Computed values

Task: estimate the LDA result for Pt3Cu2 (P-3m1).
Answer: mean density of states in a window of roughly ±0.2 eV centred on E$_F$ 0.820 states/eV per atom

Task: estimate the HSE06 result for a (100) slab of Ag$_5$Sn (Cmmm) (8.4 Å slab).
Answer: mean density of states in a window of roughly ±0.2 eV centred on E$_F$ 0.178 states/eV per atom